DFT results

ordered Sc0.4In0.4Ga0.2N in Cm, C substitutional on N (site 4 of 5), 1 in every 15 substituted | r2SCAN | lattice constant a 10.50 Å | lattice constant b 3.219 Å | lattice constant c 7.825 Å | mean distance from the doped site to its 6 nearest neighbours 2.287 Å | change in volume per atom 0.898 %
PdCu7 in Pmmm, neutral Cu vacancy (site 1 of 4), 32-atom cell | r2SCAN | density of states within about 0.4 eV of the Fermi level 0.299 states/eV per atom